am-InGaZnO<sub>4</sub>, O atom (bonded to 2 In, 1 Ga and 1 Zn; 3.29 Å from the defect) at an O vacancy (charge 0; the missing O was bonded to 1 In and 3 Zn; nearest metals Zn at 1.7 Å, Zn at 1.9 Å, In at 2.0 Å, Zn at 2.5 Å and Ga at 3.5 Å) / HSE06 on r²SCAN geometries (remark: such values missed their lab check; a learned potential made the glass; it may ionize in a larger cell) / ¹⁷O quadrupole coupling C_Q (eQV_zz/h) 1.52 MHz